First-principles data

Within PBE+D3(BJ), Hf2S2SeTe [P3m1, trigonal] is found to have an enthalpy of formation of -1.21 eV/atom.